Computed values

At the HSE06 level, the La2 O9 Ti3 (31-1) surface [C2/m] (outermost layer Ti<sub>3</sub>O<sub>6</sub>, subsurface La<sub>2</sub>O<sub>3</sub>, from the bulk band edges) shows an ionization potential (IP) of 7.25 eV.

According to r²SCAN+rVV10 with HSE06 band edges, Y on Ca's site in CaLaAgTe3 [P21/m] has a charge-state transition level (+1/0) referenced to the VBM of 1.23 eV and a donor ionization energy (+1/0) of 0.02 eV.

According to r2SCAN, the Bi1 O2 Tb2 (101) surface [I4/mmm] (outermost layer half a plane of Bi, subsurface O) has a direction-averaged surface stress (tensile positive) of 0.8 N/m.

At the r²SCAN with HSE06 band edges level, germanium-site antimony (Sb<sub>Ge</sub>) in Be2 Ge1 P4 Si1 [I-4] shows a charge-state transition level (+1/0) referenced to the VBM of 1.51 eV and a donor ionization energy (+1/0) of 0.07 eV.

According to r2SCAN, the Ba2 Mg1 Mo1 O6 (100) surface [Fm-3m] (outermost layer MgMoO<sub>4</sub>, subsurface O, from the bulk band edges) has an ionization potential (IP) of 6.60 eV.

At the r²SCAN+rVV10 level, a random alloy of Pb0.257Sr0.743Te [Fm-3m] shows an average volume per atom of 36.4 A^3/atom.

At the HSE06 level, Ge on Al's site next to Y on Al's site in wurtzite AlN [P63mc] (remark: shallow levels aren't counted) shows a most positive stable net charge of 1 e.

At the r²SCAN+rVV10 level, the Bi2 Th1 (101) surface [P4/nmm] (outermost layer Bi, subsurface Bi and Th) shows an electron work function of 4.65 eV.

At the r²SCAN with HSE06 band edges level, antisite hafnium on the sodium sublattice (Hf<sub>Na</sub>) in Hf1 Na2 O7 Si2 [P-1] (Wyckoff site 2i, x = 0.26, y = 0.15, z = 0.51) (remark: further charges may be stable) shows a ZPL energy for hole capture by the +2 charge state of 4.25 eV, a reorganisation energy λ for hole capture by a centre of charge +2 of 1.12 eV, an average phonon energy for hole capture in charge state +2 of 71 meV, a lower limit of the Huang-Rhys parameter for hole capture at q = +2 of 15.7, a classical barrier ΔE<sub>b</sub> for non-radiative hole capture in the +2 charge state of 2.18 eV and a luminescence peak if a centre of charge +2 captures a hole radiatively of 3.13 eV.

At the r²SCAN+rVV10 level, Cu2 Te4 W1 [I-42m] shows an E<sub>exfol</sub> of 23.3 meV/Å^2, an E<sub>exf</sub> per atom of 109 meV per atom and a monolayer ionization energy of 4.76 eV.

According to HSE06, interstitial hydrogen complexed with antisite silicon on the hafnium sublattice (H<sub>i</sub>–Si<sub>Hf</sub>) in hafnon (hafnium silicate) has a binding energy (> 0 is attractive) for Si<sub>Hf</sub>[+1] + H<sub>i</sub>[+1] -> (Si<sub>Hf</sub>-H<sub>i</sub>)[+2] of 0.82 eV, a binding energy (> 0 is attractive) for Si<sub>Hf</sub>[0] + H<sub>i</sub>[+1] -> (Si<sub>Hf</sub>-H<sub>i</sub>)[+1] of 1.10 eV and a binding energy (> 0 is attractive) for Si<sub>Hf</sub>[0] + H<sub>i</sub>[−1] -> (Si<sub>Hf</sub>-H<sub>i</sub>)[−1] of 2.65 eV.

According to r2SCAN, a self-localized electron in NbO<sub>2</sub> (niobium dioxide) [I4<sub>1</sub>/a] (remark: no self-trapped carrier was found) has an energy gain upon self-trapping of 0.00 eV.

According to r2SCAN, the Sc5 Si1 Sn3 (10-10) surface [P6<sub>3</sub>/mcm] (outermost layer Sn, subsurface Sc) has a direction-averaged surface stress (tensile positive) of 1.3 N/m.

According to r2SCAN, the Au1 Sc1 (100) surface [Pm-3m] (outermost layer half a plane of Au, subsurface Sc) has an Au surface-atom displacement along the outward normal, referenced to the slab center of -0.21 Å.

According to r²SCAN+rVV10, the Ca1 Se2 Te2 Y2 (111) surface [P2/m] (outermost layer Se, subsurface CaY<sub>2</sub>Te<sub>2</sub>) has a surface energy of 0.51 J m⁻².

According to r²SCAN+rVV10, Sc2SbTe [P63/mmc] has a formation enthalpy of -1.29 eV/atom.